At the r2SCAN meta-GGA level, Sn substituting for Si in plane 3 (site 3, 4 Si neighbors) at the a-Mo0.33Si0.67/Si interface, sample 2 shows a change in volume relative to the undoped structure of 7.92 Å³, a post-dopant-removal residual energy of -0.019 eV and an absolute value of the volume change that persists after the dopant is removed of 1.7 Å³.

According to r2SCAN (VASP, unrelaxed), S substituting for Si in plane 1 (site 1, 4 Si neighbors) at the a-Ti0.50Si0.50/Si interface, sample 20 has a segregation energy with respect to a bulk site of -0.79 eV and a ΦBn shift of -0.420 eV.

At the r2SCAN meta-GGA level, form II of the molybdenum Σ = 19 (116) grain boundary with sulfur occupying interstice 3 shows a segregation energy per defect of -2.69 eV, a γGB of 0.81 J/m², a grain boundary excess volume of 0.558 Å and a GB resistance-area product (RA) of 1.113 fΩ m².

According to the mean of r2SCAN and BEEF-vdW, chemisorbed O on 1 ML of Ti on Ir-covered Pd(111) strained by +3.4% has an adsorption energy of oxygen at a coverage of 1/4 ML of -6.75 eV and an energy to exchange the top two layers with adsorbed oxygen of 1.2 eV per atom.